transition-state theory on rev-vdW-DF2 on r2SCAN+rVV10 geometries run on one Se atom on free-standing graphene with a four-atom hole (one C and its three neighbours) (remark: not checked against measurements; bonds of the sheet break open; a lower site may be missing; only between two bound sites, not for getting free; rough, by a factor of ten or more; no tunnelling) finished: log₁₀(k/s⁻¹) for through-sheet barrier crossing from the landing site at 25 °C = 3.7, log₁₀(k/s⁻¹) for through-sheet barrier crossing from the landing site at 400 °C = 8.6
transition-state theory on RPBE-D3(0) on r2SCAN+rVV10 geometries run on single Si atom on free-standing monolayer h-BN with a four-atom hole (one N and its three neighbours) whose 6 edge atoms are each terminated by one H (remark: not checked against measurements; the atom probably desorbs more easily than it passes; assumes that the spin changes freely; rough, by a factor of ten or more; no tunnelling) finished: log₁₀(k/s⁻¹) for through-sheet barrier crossing from the landing site at 25 °C = -10.1, log₁₀(k/s⁻¹) for through-sheet barrier crossing from the landing site at 400 °C = 2.1